Computed values

Ag-Cu-Ni-In compound AgCu₄NiIn₂ (space group Pm); PET-OMat-S (machine-learned potential); formation energy 0.02 eV per atom
Cu₂SnSTe₂ (space group P3m1); r2SCAN meta-GGA; formation energy -0.08 eV per atom
LiBa₂PtO₆ (lithium barium platinum oxide) (space group P4/mmm); r2SCAN meta-GGA; formation energy -1.57 eV per atom
CaGeBr₆ (space group Fm-3m); HSE06 hybrid DFT; formation energy -0.98 eV per atom
BaAu₂SiS₃Se (space group P1), P1 chemical order, 40% hetero-pairs; PET-OMat-S (machine-learned potential); formation energy -0.84 eV per atom
SrGe₂Br₆ (space group C2/m); DFT-LDA; formation energy -1.36 eV per atom
TlAlO2 (space group Ima2); HSE06 hybrid DFT; formation energy -2.20 eV per atom
SrLaCd₂Si₂ (strontium lanthanum cadmium silicide) (space group Pmma); TM (remark: doubtful: it includes the strain energy of another functional's geometry); formation energy -0.42 eV per atom